crystal	system	method	remark	result
antipolar o-Hf0.5Zr0.5O2 (001) film (Pbca, freestanding, 6 cation layers thick)	Miller indices for a 10.0 × 5.2 × 5.1 Å cell, alternate Hf and Zr planes, bare, 2 La_Hf and 1 V_O per 53 Å² of cell area, dopants placed mid-slab	r2SCAN+rVV10	not checked against measurements; the doped film is only metastable	reaction energy for La doping that consumes hexagonal La2O3 and yields monoclinic HfO2 0.441 eV per La; absolute change in vacuum-level offset upon doping 0.55 eV
freestanding (100)-oriented HfO2 thin film 6 cation layers thick, cut from the ferroelectric orthorhombic Pca2_1 phase	1×2 surface cell, polar axis c, bare, 1 La and 1 F replacing Hf and O respectively per 51 Å² cell, dopants in the outermost cation layer	one-shot HSE06 on r2SCAN+rVV10 orbitals and geometries	not checked against measurements; the doped film is only metastable	La incorporation energy from hexagonal La2O3 and HF with monoclinic HfO2 and H2O formed -2.548 eV per La
a free-standing (111) film of 6 cation layers cut from polar orthorhombic (Pca21) ZrO2	polar axis c, with 1 × (OH⁻ added on the positive face and H⁺ added on the negative face), doped with 2 La for Zr and 1 O vacancy per 46 Å² cell, dopants in the middle layers	r2SCAN on r2SCAN+rVV10 geometries	not checked against measurements; the doped film is only metastable	reaction energy for La doping that consumes hexagonal La2O3 and yields monoclinic ZrO2 0.378 eV per La